First-principles data

r2SCAN gives Ti12AuIn3 (space group No. 123) an ωp of 2.15 eV, an rms Fermi velocity ⟨v_F²⟩^(1/2) of 2.43 ×10⁵ m/s, a ρ0λ product of 28.2 ×10⁻¹⁶ Ω m², a lowest free-carrier plasma energy of 1.65 eV, a highest plasma frequency ωp in any direction of 2.37 eV and a resistivity–mean free path product along the best axis of 22.9 ×10⁻¹⁶ Ω m². r2SCAN+rVV10 predicts that NbNi2S3 (space group No. 11) has an ωp of 1.88 eV, an rms Fermi velocity ⟨v_F²⟩^(1/2) of 2.09 ×10⁵ m/s, a ρ0λ product of 32.4 ×10⁻¹⁶ Ω m², a lowest free-carrier plasma energy of 0.90 eV, a highest plasma frequency ωp in any direction of 2.84 eV and a resistivity–mean free path product along the best axis of 15.5 ×10⁻¹⁶ Ω m². r2SCAN gives CuNi2Co3S8 (space group No. 160) an ωp of 2.25 eV, an rms Fermi velocity ⟨v_F²⟩^(1/2) of 2.33 ×10⁵ m/s, a ρ0λ product of 24.5 ×10⁻¹⁶ Ω m², a lowest free-carrier plasma energy of 1.99 eV, a highest plasma frequency ωp in any direction of 2.36 eV and a resistivity–mean free path product along the best axis of 21.6 ×10⁻¹⁶ Ω m². r2SCAN+rVV10 predicts that rock-salt plutonium arsenide has an ωp of 1.68 eV, an rms Fermi velocity ⟨v_F²⟩^(1/2) of 3.90 ×10⁵ m/s and a ρ0λ product of 73.2 ×10⁻¹⁶ Ω m². r2SCAN predicts that Ca2AgAl3 (space group P63/mmc) has an ωp of 3.36 eV, an rms Fermi velocity ⟨v_F²⟩^(1/2) of 5.33 ×10⁵ m/s, a ρ0λ product of 25.0 ×10⁻¹⁶ Ω m², a lowest free-carrier plasma energy of 2.87 eV, a highest plasma frequency ωp in any direction of 3.58 eV and a resistivity–mean free path product along the best axis of 23.6 ×10⁻¹⁶ Ω m². r2SCAN predicts that Sc4CSeS2 (space group No. 10) has an ωp of 3.29 eV, an rms Fermi velocity ⟨v_F²⟩^(1/2) of 4.65 ×10⁵ m/s, a ρ0λ product of 22.2 ×10⁻¹⁶ Ω m², a lowest free-carrier plasma energy of 2.67 eV, a highest plasma frequency ωp in any direction of 3.68 eV and a resistivity–mean free path product along the best axis of 18.1 ×10⁻¹⁶ Ω m². r2SCAN gives MnAu6 (space group No. 123) an ωp of 4.86 eV, an rms Fermi velocity ⟨v_F²⟩^(1/2) of 7.38 ×10⁵ m/s, a ρ0λ product of 16.9 ×10⁻¹⁶ Ω m², a lowest free-carrier plasma energy of 4.63 eV, a highest plasma frequency ωp in any direction of 5.30 eV and a resistivity–mean free path product along the best axis of 14.6 ×10⁻¹⁶ Ω m². r2SCAN gives TlMnTiS3 (space group Cmcm) an ωp of 1.73 eV, an rms Fermi velocity ⟨v_F²⟩^(1/2) of 2.97 ×10⁵ m/s, a ρ0λ product of 51.6 ×10⁻¹⁶ Ω m², a lowest free-carrier plasma energy of 0.27 eV, a highest plasma frequency ωp in any direction of 2.62 eV and a resistivity–mean free path product along the best axis of 23.5 ×10⁻¹⁶ Ω m².